First-principles data

Crystal & System & Theory & Remark & Result \\
\hline
hcp-Ru STGB (11-21)[1-100] with N solute & one solute atom per 0.84 nm² & r2SCAN & this method missed its lab check & segregation energy at the most stable site, relative to an interstitial site in bulk Ru (negative = favorable segregation) -0.55 eV \\
O at the coincidence boundary between Ru (0001) and TiN (001) & substituting on the most compressed Ru site, one solute atom per 1.01 nm², matched at 16:11 surface cells, rotated by 4.3°, TiN strained by 3.1% and -0.2% & r2SCAN & not checked against measurements; an idealized interface, with no sites tried inside the TiN & E$_{seg}$ relative to an interstitial site in bulk Ru (negative if bound) -0.84 eV \\
H at the coincidence interface of Ru(0001) with bcc Ta(110) & most stable interstitial site, one solute atom per 0.76 nm², matched at 6:5 surface cells, rotated by 19.5°, Ta strained by 0.2% and -1.8% & r2SCAN & not checked against measurements; an idealized interface, with no sites tried inside the Ta & E$_{seg}$ relative to an interstitial site in bulk Ru (negative if bound) -0.63 eV \\
H segregated to the coincidence interface between Ru(0001) and N-terminated TaN(0001) in the WC structure & one solute atom per 1.01 nm², matched at 16:13 surface cells, rotated by 13.9°, TaN strained by 2.2% and 2.2% & PBEsol & not checked against measurements; an idealized interface, with no sites tried inside the TaN & segregation energy at the most stable site, relative to an interstitial site in bulk Ru (negative = favorable segregation) 0.02 eV \\